First-principles data

bare TiN(100) surface, MoCl5 adsorbed on a full inhibitor layer of diethyl disulfide (bound by Et2S2 → 2 C2H5S*; 2.8 per nm²), 1.78 nm² cell / r2SCAN+rVV10 (remark: its electronic state is in doubt; the adsorbed precursor is ionized, so this holds only at about one per cell) / shortest distance from the molecule's Cl to an inhibitor's S: 3.41 Å / height of the precursor's Mo above the undisturbed layer's top heavy atom: 2.0 Å / net Bader charge of the adsorbed molecule: -0.77 e